First-principles data

- elementary step O2* → 2O* on Rh(111) in the presence of 9.9 CO* per nm², A = 1.01 nm²: harmonic transition-state theory on r2SCAN+rVV10//rev-vdW-DF2 (remark: the same calculation in rev-vdW-DF2 missed its lab check on clean surfaces' barriers; the slab's lower magnetic state isn't used) base-10 logarithm of the forward reaction rate constant in s⁻¹ at 200 °C 10.3, base-10 logarithm of the forward reaction rate constant in s⁻¹ at 300 °C 10.7, base-10 logarithm of the forward reaction rate constant in s⁻¹ at 400 °C 11.1, log10(k_rev/s⁻¹) at 300 °C, per site at unit coverages -10.6
- dissociation of adsorbed AlHI into AlI* and H* on Al-terminated Ni2Al3(10-11): harmonic transition-state theory on r2SCAN+rVV10//rev-vdW-DF2 (remark: the same calculation in rev-vdW-DF2 missed its lab check on barriers) base-10 logarithm of the forward reaction rate constant in s⁻¹ at 200 °C 9.5, base-10 logarithm of the forward reaction rate constant in s⁻¹ at 300 °C 10.1, base-10 logarithm of the forward reaction rate constant in s⁻¹ at 400 °C 10.6, log10(k_rev/s⁻¹) at 300 °C, per site at unit coverages 8.2
- reaction Ni(CH2CCH2)(Cp)* → Ni(Cp)* + CH2CCH2* on Ni-terminated δ-Ni2Si(100) (axes b < a < c): harmonic transition-state theory on optB88-vdW//rev-vdW-DF2 (remark: the same calculation in rev-vdW-DF2 missed its lab check on barriers; an adsorbate's ring lies on the surface, and has nearly left its metal) base-10 logarithm of the forward reaction rate constant in s⁻¹ at 200 °C 8.9, base-10 logarithm of the forward reaction rate constant in s⁻¹ at 300 °C 9.6, base-10 logarithm of the forward reaction rate constant in s⁻¹ at 400 °C 10.1
- conversion of adsorbed Ru(CH3CH(CH2)CH3)Cl3 to adsorbed Ru(CH3C(CH2)CH3)Cl3 and an adsorbed H atom on Al/Ru-terminated RuAl(110): harmonic transition-state theory on optB88-vdW//rev-vdW-DF2 (remark: the same calculation in rev-vdW-DF2 missed its lab check on barriers; close to its periodic image, so may depend on the cell's size) base-10 logarithm of the forward reaction rate constant in s⁻¹ at 200 °C 6.4, base-10 logarithm of the forward reaction rate constant in s⁻¹ at 300 °C 7.6, base-10 logarithm of the forward reaction rate constant in s⁻¹ at 400 °C 8.4, log10(k_rev/s⁻¹) at 300 °C, per site at unit coverages 6.1
- Mo(N(CH3)2)4* → Mo(N(CH3)2)3* + N(CH3)2* on O-precovered Mo(321) (13.2 O nm⁻²), A = 1.67 nm²: harmonic transition-state theory on r2SCAN+rVV10//rev-vdW-DF2 (remark: the same calculation in rev-vdW-DF2 missed its lab check on clean surfaces' barriers; the layer has a lower arrangement that the search missed) base-10 logarithm of the forward reaction rate constant in s⁻¹ at 200 °C 12.2, base-10 logarithm of the forward reaction rate constant in s⁻¹ at 300 °C 12.3, base-10 logarithm of the forward reaction rate constant in s⁻¹ at 400 °C 12.4, decadic logarithm of the reactive sticking coefficient at 300 °C in the absence of blocking by the layer 0.0
- reaction Ru(dmbd)(CO)3* + O* → Ru(dmbd)(CO)2* + CO2* on Ru(10-15), dmbd: 2,3-dimethylbutadiene: harmonic transition-state theory on r2SCAN+rVV10//rev-vdW-DF2 (remark: the same calculation in rev-vdW-DF2 missed its lab check on barriers; the barrier may be far too high, as the path may not begin at the reactant's lowest pose; only an estimate, as no saddle converged) log10 of the forward rate constant in s⁻¹ at 200 °C, per site at unit coverages -2.7, log10 of the forward rate constant in s⁻¹ at 300 °C, per site at unit coverages 0.1, log10 of the forward rate constant in s⁻¹ at 400 °C, per site at unit coverages 2.1
- SiH2Cl2(ads) → SiHCl2(ads) + H(ads) on RhSi(011) (MnP structure, b < a < c), Si termination, Si precoverage 12.6 nm⁻², A = 1.58 nm²: harmonic transition-state theory on RPBE//rev-vdW-DF2 (remark: the search may have missed a lower arrangement of the layer; the reactant is unbound in this method, so this means little) base-10 logarithm of the forward reaction rate constant in s⁻¹ at 200 °C 5.5, base-10 logarithm of the forward reaction rate constant in s⁻¹ at 300 °C 6.5, base-10 logarithm of the forward reaction rate constant in s⁻¹ at 400 °C 7.2
- reaction Ir(EtCp)* → Ir* + (EtCp)* on Ir(211): harmonic transition-state theory on optB88-vdW//rev-vdW-DF2 (remark: the same calculation in rev-vdW-DF2 missed its lab check on barriers; an adsorbate's ring lies on the surface, and has nearly left its metal; the saddle has no imaginary mode on a rigid slab; the barrier may be too low, as DFT didn't follow the whole path; a much lower path may exist) base-10 logarithm of the forward reaction rate constant in s⁻¹ at 200 °C -1.0, base-10 logarithm of the forward reaction rate constant in s⁻¹ at 300 °C 1.6, base-10 logarithm of the forward reaction rate constant in s⁻¹ at 400 °C 3.4
- the reaction Al(acac)(CH3)* → Al(CH3)* + acac* on Al/Cu-terminated θ-CuAl2(101), acac: acetylacetonate: harmonic transition-state theory on optB88-vdW//rev-vdW-DF2 (remark: the same calculation in rev-vdW-DF2 missed its lab check on barriers; a much lower path may exist; DFT didn't follow the whole path) base-10 logarithm of the forward reaction rate constant in s⁻¹ at 200 °C -1.1, base-10 logarithm of the forward reaction rate constant in s⁻¹ at 300 °C 1.8, base-10 logarithm of the forward reaction rate constant in s⁻¹ at 400 °C 3.8, log10(k_rev/s⁻¹) at 300 °C, per site at unit coverages 7.3
- reaction Si3H8* → SiH3SiH2* + SiH3* on Ru/Si-terminated CsCl-type RuSi(110) precovered with 2.1 tmm per nm², 0.97 nm² cell, tmm: trimethylenemethane: harmonic transition-state theory on rev-vdW-DF2 (remark: this method missed its lab check on clean surfaces' barriers; an adsorbate has partly split; it may split as it lands; the barrier may be far too high, as the path may not begin at the reactant's lowest pose; the layer rearranges into a higher form than its reference, and a lower one may exist) base-10 logarithm of the forward reaction rate constant in s⁻¹ at 200 °C -7.1, base-10 logarithm of the forward reaction rate constant in s⁻¹ at 300 °C -3.4, base-10 logarithm of the forward reaction rate constant in s⁻¹ at 400 °C -0.8
- hydrogen loss from adsorbed CH3CCHC(CH2)O (CH3CCHC(CH2)O* → CH2CCHC(CH2)O* + H*) on the Ni/Si-terminated NiSi(010) slab with bulk axes b < a < c: harmonic transition-state theory on rev-vdW-DF2 (remark: this method missed its lab check on barriers) base-10 logarithm of the forward reaction rate constant in s⁻¹ at 200 °C 4.2, base-10 logarithm of the forward reaction rate constant in s⁻¹ at 300 °C 5.6, base-10 logarithm of the forward reaction rate constant in s⁻¹ at 400 °C 6.7, log10(k_rev/s⁻¹) at 300 °C, per site at unit coverages 5.4
- hydrogen loss from adsorbed Si3H8 (Si3H8* → SiH3SiHSiH3* + H*) on the Mo/Si-terminated (110) slab of tetragonal MoSi2: harmonic transition-state theory on optB88-vdW//rev-vdW-DF2 (remark: the same calculation in rev-vdW-DF2 missed its lab check on barriers; an adsorbate has partly split; it probably has a faster way to split) base-10 logarithm of the forward reaction rate constant in s⁻¹ at 200 °C 10.3, base-10 logarithm of the forward reaction rate constant in s⁻¹ at 300 °C 10.8, base-10 logarithm of the forward reaction rate constant in s⁻¹ at 400 °C 11.1, log10(k_rev/s⁻¹) at 300 °C, per site at unit coverages 8.7